Simulation summary

Compound, System, Functional, Remark, Segregation energy from the same sort of site in bulk RuAl (negative if bound) (most stable site) [eV]
symmetric Σ5 [001] tilt grain boundary on the (210) plane of CsCl-type RuAl containing Co in place of Ru, 0.84 solute atoms per nm², r2SCAN meta-GGA, not checked against measurements; the functionals disagree on the sign, -0.27